{"compound": "reaction Rh(acac)(CO)2(g) + 3 N2O(g) → Rh(s) + 7 CO(g) + 7/2 H2(g) + 3 N2(g)", "system": "acac: acetylacetonate", "method": "r2SCAN+rVV10//rev-vdW-DF2", "remark": "this method missed its lab check, putting depositions too far uphill", "ΔE_elec of reaction [eV]": 1.83, "reaction free energy at 200 °C with each gas at 1 bar [eV]": -5.94, "reaction free energy at 300 °C with each gas at 1 bar [eV]": -7.30, "reaction free energy at 400 °C with each gas at 1 bar [eV]": -8.67}
{"compound": "Cu", "space_group": "Fm-3m", "system": "adsorbed atomic Se on the (111) surface, hcp-hollow adsorption of Se midway between close-packed steps (type B, triangular microfacet), 3-fold coordinated by terrace Cu, Se–Se spacing 7.6 Å in the step direction, unreconstructed vicinal (332) with 11.7 Å terraces", "method": "DFT (PBEsol)", "remark": "converged only to about 0.04 eV", "WF shift vs. the pristine surface [eV]": 0.15}
{"compound": "HfO2", "space_group": "P42/nmc", "system": "Au on Hf's site", "method": "DFT (r2SCAN)", "remark": "this charge state isn't settled", "closest gold–oxygen distance, charge state -2 [Å]": 2.12, "Au off-site displacement, q = -2 [Å]": 0.24, "closest gold–oxygen distance, charge state -3 [Å]": 2.40, "Au off-site displacement, q = -3 [Å]": 0.03}
{"compound": "Ru2 Si1", "space_group": "Pnma", "method": "PBEsol + defect scattering theory", "remark": "not checked against measurements", "ρ_0 per at.% excess Ru (dilute limit, Ru_Si antisites) [uOhm cm]": 42.2, "ρ_0 per at.% excess Si (dilute limit, Si_Ru antisite, Wyckoff position 4c, nearest neighbour Si at 2.45 Å) [uOhm cm]": 50.5}
{"compound": "amorphous SiO2", "system": "reaction Si-O + HF → Si-F + H-O of one molecule with one Si-O bond, at one 1.62 Å bond picked for a low transition state, with the attacked Si bonded to 4 O, and the leaving O to 2 Si at an angle of 128° to the bond", "method": "r2SCAN+rVV10", "remark": "a learned potential made the glass; the highest of 2 saddles", "change in zero-point energy from the isolated gas molecule and empty glass to the transition state [eV]": -0.01}
{"compound": "reaction CoH(CO)3(g) + e⁻ → Co(CO)3⁻(g) + H(g)", "method": "r2SCAN-D4//ωB97X-D3(BJ)", "remark": "not checked against measurements; the double hybrid and the other functionals disagree", "thermochemical reaction threshold ΔE(0 K) [eV]": 0.26}
{"compound": "gas-phase dissociative ionization e⁻ + Fe(CO)3(SMe2) → Fe(CO)3⁺ + Me2S + 2 e⁻", "method": "B2GP-PLYP-D3(BJ)//ωB97X-D3(BJ)", "remark": "not checked against measurements; a ground state's spin is unsure; spin-contaminated", "thermochemical reaction threshold ΔE(0 K) [eV]": 8.34}
{"compound": "glassy InGaZnO4", "system": "In atom (neighbours O at 2.07, 2.11, 2.12, 2.15 and 2.24 Å; nearest metal Zn at 3.02 Å; 4.77 Å from the defect) at an O vacancy (charge +1; the missing O was bonded to 1 In and 3 Ga; nearest metals Ga at 2.0 Å, Ga at 2.3 Å, Ga at 2.4 Å, In at 2.5 Å and Ga at 3.7 Å)", "method": "DFT (r2SCAN)", "remark": "not checked against measurements; a learned potential made the glass; it may ionize in a larger cell; this method's Ga and In couplings were 30 to 70% too small in two measured radicals; the isotropic part lacks core polarization; this form is never the stable one in HSE06", "¹¹⁵In Fermi contact hyperfine coupling [MHz]": 315, "principal ¹¹⁵In hyperfine coupling constant of least magnitude [MHz]": 312, "second-strongest principal hyperfine coupling to the indium-115 nucleus [MHz]": 313, "A_max(¹¹⁵In) (hyperfine principal value of largest magnitude) [MHz]": 319}
{"compound": "Mo-doped polar orthorhombic (Pca2_1) HfO2 with Mo on 6.25% of the cation sites and compensating vacancies on 3.12% of the cation sites", "system": "0 GPa, Hf29Mo2O64 quasirandom supercell, single configuration", "method": "r2SCAN+rVV10", "mean Born effective charge on Mo atoms [e]": 6.39, "mean Born effective charge on Hf atoms [e]": 5.25, "mean Born effective charge on O atoms [e]": -2.58}
{"compound": "Al3 Li1", "space_group": "Pm-3m", "system": "Li on Al's site paired with one Al vacancy", "method": "DFT (r2SCAN)", "remark": "not checked against measurements", "ΔV_m [Å3]": 2.6, "Vineyard prefactor [THz]": 25, "magnitude of the unstable-mode frequency at the saddle point [THz]": 3.3}
{"compound": "amorphous In-Ga-Zn oxide (In:Ga:Zn = 1:4:1)", "system": "O atom (neighbours Ga at 1.80 Å (which has 4 O), Ga at 1.83 Å (4 O), In at 2.32 Å (4 O); 2.3 Å from the defect) at an O vacancy (charge +1; the missing O was bonded to 1 In and 2 Ga; nearest metals In at 1.2 Å, Ga at 2.6 Å, Ga at 3.1 Å, Ga at 3.3 Å and Zn at 3.4 Å)", "method": "DFT (r2SCAN)", "remark": "a learned potential made the glass; this form is never the stable one in HSE06", "site-projected s spin magnetisation (PAW sphere) [electrons]": 0.008, "p spin population ρ_p inside the atom's PAW sphere [electrons]": 0.050}
{"compound": "Al1 C1 Ti2", "space_group": "P6_3/mmc", "system": "B trapped at a vacancy of Ti, B at a site neighboring 3 C", "method": "DFT (r2SCAN)", "B Bader charge [e]": 1.51, "Bader atomic volume of boron [Å3]": 4.5}
{"compound": "gas-phase reaction MoOF4 + Si(NH2)3 → MoOF3 + SiF(NH2)3", "system": "second reactant: a molecular model of a K centre, which is a threefold Si with an unpaired electron; surface modeled: silicon nitride", "method": "ωB97X-D3(BJ)", "reacting Mo-F bond length in reactant 1 [Å]": 1.84, "Mayer bond index for the Mo-F bond that reacts in the first reactant": 0.90, "Hirshfeld stockholder charge of the first reactant's molybdenum atom [e]": 1.13}
{"compound": "indium gallium oxide (amorphous, 1 In per 2 Ga)", "system": "O atom (bonded to 2 In and 1 Ga; 3.30 Å from the defect) at an O vacancy holding two H (charge 0; as two H on metals; the missing O was bonded to 4 Ga; nearest metals Ga at 1.6 Å, Ga at 2.1 Å, Ga at 2.3 Å, Ga at 2.3 Å and Ga at 3.2 Å)", "method": "DFT (r2SCAN)", "remark": "such values missed their lab check; a learned potential made the glass", "C_Q (e²qQ/h) of ¹⁷O [MHz]": 4.39, "asymmetry parameter η of the electric field gradient tensor": 0.35}
{"compound": "bixbyite In2O3", "system": "missing O atom complexed with a H interstitial, lowest-energy configuration for each charge state", "method": "DFT (r2SCAN)", "remark": "the pair may not be bound; not checked against measurements", "algebraically smallest eigenvalue of P_ij, the elastic dipole tensor, in the +3 charge state with E_F at the valence-band edge (positive if the crystal expands) [eV]": 7.8, "middle principal elastic dipole moment at charge +3, Fermi level at VBM (sign convention: positive expands the crystal) [eV]": 10.6, "largest elastic dipole eigenvalue at charge +3, Fermi energy at the valence-band maximum (positive if the lattice expands) [eV]": 12.4}
{"compound": "rutile TiO2/GeO2 (001) superlattice", "system": "1 and 1 cation planes in turn, stress-free, space group Cmmm, the ideal rutile cell's axes a ≤ b", "method": "DFT-LDA", "remark": "the same calculation in PBEsol on the r2SCAN+rVV10 structure missed its lab check", "ε_∞,aa": 5.48, "ε_∞ along b": 5.48, "c-axis electronic dielectric constant": 6.74}